First-principles data

Task: estimate the DD-PBE0 result for GaAlB2N4 (space group Amm2) (+1.6% biaxial strain in the (001) plane).
Answer: calculated smallest direct gap 4.636 eV

Q: What does DFT-r2SCAN give for rhombohedral As₂Ga₇P₂Sb₃ (space group R3m)?
A: The volume is 25 Å³/atom.